DFT results

Formula  Symmetry  System  Method  Remark  Lowest eigenvalue of the saddle-point elastic dipole tensor relative to the orientation-averaged ground state (positive for lattice expansion) [eV]  Middle principal value of the elastic dipole difference between the transition state and the orientational average of the ground state, positive for expansion [eV]  ΔP<sub>max</sub>, largest principal elastic dipole of the transition state after subtracting the orientation-averaged ground-state dipole (positive for dilatation of the crystal) [eV]
cubic BAs  -  diffusion of interstitial phosphorus, path: the lowest for long-range travel, charge +1  DFT-HSE06  a rival form or path lies close; not checked against measurements  -14.9  -8.1  9.2
zinc-blende ZnS  F-43m  Li migration by the vacancy mechanism, path: the lowest for long-range travel, on Zn's site, paired with a vacancy of Zn, charge -3  DFT-HSE06  the pair may not be bound; not checked against measurements  -3.7  -0.9  2.7
rock-salt TaC  -  diffusion of the Zr<sub>Ta</sub>-Vac<sub>Ta</sub> complex, path: the lowest for long-range travel  DFT-PBEsol  a rival form or path lies close; not checked against measurements  -1.2  10.8  37.2
rutile GeO2  P42/mnm  Ar migration by the interstitial mechanism, path: the lowest for long-range travel along one line, charge 0  DFT-HSE06  not checked against measurements  -6.7  2.3  10.8
N1 Ti1  -  diffusion of the Mn<sub>Ti</sub>-Vac<sub>Ti</sub> complex, path: the lowest for long-range travel  RPBE  a rival form or path lies close; not checked against measurements  2.5  11.3  19.5
CuAu-type InGaAs<sub>2</sub>  -  diffusion of interstitial gold, an ordered alloy, path: the lowest for long-range travel within one plane, charge +1  DFT-PBEsol  a rival form or path lies close; not checked against measurements  -7.1  -2.3  2.1
rhombohedral perovskite LaAlO<sub>3</sub>  -  diffusion of the Cl<sub>O</sub>-Vac<sub>O</sub> complex, path: the lowest for long-range travel, charge +3  DFT-r2SCAN  rough, as the host's stress is far from linear; the pair may not be bound; a rival form or path lies close; an unconfirmed saddle; not checked against measurements  -8.9  6.6  10.6
zircon-type ZrSiO<sub>4</sub>  -  diffusion of interstitial lithium, path: the lowest for long-range travel along one line, charge +1  DFT-PBEsol  not checked against measurements  -2.2  -0.9  1.1
θ-TaN  P-6m2, No. 187  diffusion of the As<sub>N</sub>-Vac<sub>N</sub> complex, path: the lowest for long-range travel within one plane  DFT-r2SCAN  a rival form or path lies close; a doubtful electronic state; not checked against measurements  0.0  2.1  10.8
bromellite (BeO)  -  diffusion of interstitial bromine, path: the lowest for long-range travel within one plane, charge +1  DFT-r2SCAN  a rival form or path lies close; not checked against measurements  -7.8  0.3  4.7
cubic Sc<sub>2</sub>O<sub>3</sub>  -  diffusion of interstitial hydrogen, path: the lowest for long-range travel, charge -1  DFT-PBEsol  a rival form or path lies close; not checked against measurements  -2.0  -0.1  6.8
theta-Al2O3  C2/m  Fe migration by the interstitial mechanism, path: the lowest for long-range travel along one line, charge +1  DFT-HSE06  the supercell may bias an open shell's anisotropy; not checked against measurements  -4.9  0.6  4.5
4H-SiC  P6<sub>3</sub>mc, No. 186  diffusion of interstitial chromium, path: the lowest for long-range travel within one plane, charge +1  DFT-PBEsol  a change of spin could lower the barrier; the supercell may bias an open shell's anisotropy; not checked against measurements  -4.7  8.1  29.9
tetragonal rutile SnO<sub>2</sub>  -  diffusion of interstitial antimony, path: the lowest for long-range travel along one line, charge +3  DFT-HSE06  not checked against measurements  -22.1  7.3  10.3
Cu2O  Pn-3m  Ar migration by the interstitial mechanism, path: the lowest for long-range travel, charge 0  DFT-HSE06  an unconfirmed saddle; depends on the cell's size; not checked against measurements  -11.6  -11.6  -4.8
Nb  Im-3m  Ru migration by the vacancy mechanism, path: the lowest for long-range travel, on Nb's site, paired with a vacancy of Nb  RPBE  an unconfirmed saddle; the same calculation in PBEsol missed its lab check  -1.2  2.7  2.7
cubic Y<sub>2</sub>O<sub>3</sub>  -  diffusion of interstitial platinum, path: the lowest for long-range travel, charge 0  DFT-PBEsol  not checked against measurements  -17.5  -7.2  2.2